DFT results

We ran MACE-MPA-0 (machine-learned potential) on a $\mathrm{Co_{Rh}}$[0] center in CoRh$_4$ (space group No. 87) (cobalt-rich, 30 atoms/cell) and found that its formation enthalpy is 0.20 eV. When a neutral Se-on-S antisite (site 3 of 5) in Pb7S5SeTe (space group Cm) (42-atom cell, from the pure elements) is calculated with MS2 (remark: doubtful: it includes the strain energy of another functional's geometry), the formation enthalpy is -0.02 eV.